Computed values

a (010)-oriented Nb₂Co₃Cu surface [Ama2] (4.1 Å slab) was studied in HSE06, where its near-Fermi-level density of states (DOS, window half-width ≈ 0.2 eV) equals 0.395 states/eV per atom, its spin polarisation near the Fermi level equals -5.21 % and its largest local magnetic moment (spin contribution) equals 2.075 μ_B.
Within PBEsol, Ge_Zn in LiNbO3-type zinc metatitanate [R3c] (substitution level 1/8) is found to have a calculated highest occupied to lowest unoccupied eigenvalue gap of 1.383 eV.
Sr5Nb2V2O15 [P3m1] was studied in HSE06, where its volume equals 12.5 Å³ per atom.
Within mBEEF, a neutral Hf vacancy (site 1 of 5) in HfSeTe [P1] (30-atom cell) is found to have a near-Fermi-level density of states (DOS, window half-width ≈ 0.4 eV) of 0.275 states/eV per atom.
The (110) surface of CsKSiH6 [F-43m] (5.7 Å film) was studied in PET-OMat-S (machine-learned potential), where its surface energy equals 0.11 J/m^2.
Within r2SCAN-L, a 2D sheet of Ga₄Se₃S [Pmc2₁] (1-layer-thick film) (remark: doubtful) is found to have a conduction band minimum below the vacuum level of 3.69 eV.
Hf₂Ta₂AlC₃ [P6₃/mmc] was studied in HSE06, where its elastic stiffness constant C33 equals 400.1 GPa, its elastic stiffness constant C44 equals 175.4 GPa and its Voigt-Reuss-Hill Poisson ratio ν_VRH equals 0.194.
Within HSE06, Pb_Sn in stannite copper manganese tin selenide [I4̄2m] (substitution level 1/4) is found to have a total spin moment m_s of the cell of 19.5 μ_B and a largest local magnetic moment (spin contribution) of 4.492 μ_B.